Computed values

Compound, System, Functional, Remark, Saddle-point energy relative to the isolated reactants [eV], Activation barrier from the adsorbed state [eV], "ΔETS, inhibited minus uninhibited surface, each at its best site [eV]"
amorphous HfO2 with 6.7 OH per nm², "reaction O-H* + HfCp(NMe2)3 → O-Hf(C5H5)(NMe2)2* + HNMe2 (HfCp(NMe2)3 = (cyclopentadienyl)tris(dimethylamido)hafnium) at a full inhibitor layer of benzotriazole (bound by benzotriazole + OH* → C6H4N3* + H2O; 4.2 per nm²), 1.19 nm² cell", rev-vdW-DF2//r²SCAN+rVV10, "not checked against measurements; a surface atom is drawn up, over an unknown barrier; from a constrained structure, not a true saddle; one patch of a glass that a learned potential made", 3.63, 4.46, 5.03